When Li2MnH5 in Pmn21 is calculated with r2SCAN, the theoretical band gap is 0.3 eV. When CoAsTe in Pbca is calculated with r2SCAN, the V/N is 18 Å³ per atom. When MnRu in Pm-3m is calculated with r2SCAN, the net magnetization is 1.37 T and the DOS spin polarization at E_F is 62 %. We ran r2SCAN on La4CoNi in P21/m and found that its La 5d contribution to N(E_F) in states per eV per La atom is 0.83, its La 4f contribution to N(E_F) in states per eV per La atom is 0.086, its Co 3d contribution to N(E_F) in states per eV per Co atom is 0.33 and its Ni 3d contribution to N(E_F) in states per eV per Ni atom is 0.25. When Bi3O4F in P2/c is calculated with r2SCAN, the hole effective mass m_h* at 4° from [001] is 1.2 m_0, the m_h* along b is 3.3 m_0 and the hole mass 4° off the bc-plane normal is 7.5 m_0. When C4H5AgN2 in P21/c is calculated with r2SCAN+rVV10 shifted to the HSE06 gap, the refractive index for 589 nm light polarised at an angle of 14° to the a-axis is 1.78, the n_b(589 nm) is 1.91 and the principal refractive index at 589 nm (axis inclined 18° to c) is 1.98. We ran r2SCAN+U on Ra2CoF6 in I4/mmm and found that its average spin moment per Co atom including induced moments is 3 μ_B. We ran r2SCAN on ordered LiCd0.5Zn0.5P in R3m and found that its VB1–VB2 splitting is 0.00 eV.